Computed values

crystal; system; functional; remark; result
SiO2(101) (α-cristobalite, 4.9 single silanols/nm²); "reaction O-AlMe(OiPr)* + H2O → O-AlMe(OH)* + iPrOH (co-reactant's ligand exchange; following O-H* + AlMe2(OiPr) → O-AlMe(OiPr)* + CH4; the grafted Al is bonded to one O and one OH of the surface), 1.63 nm² cell"; RPBE//r²SCAN+rVV10; r2SCAN+rVV10 missed its lab check on barriers; "activation barrier (from the adsorbed state) 0.33 eV; transition-state energy (relative to the separated reactants) -0.36 eV; reverse barrier (from the adsorbed products) 0.14 eV; overall barrier (largest rise from any state to a later one, desorption included) 0.82 eV"
Si(110):H (1 H per top Si); etch step Cl2(g) → Cl (on the site's neighbour Si) + Cl (on the site's own Si), with the surface's Si-Si parted (the first reaction of Cl2 near the Si-Si back bond of (*Si)(*SiH)2SiH), 1.25 nm² cell; RPBE//r²SCAN+rVV10; "r2SCAN+rVV10 missed its lab check on barriers; another bond may react more easily"; "activation barrier (from the adsorbed state) 0.62 eV; transition-state energy (relative to the separated reactants) 0.67 eV; reverse barrier 2.22 eV; overall barrier (largest rise from any state to a later one) 0.67 eV"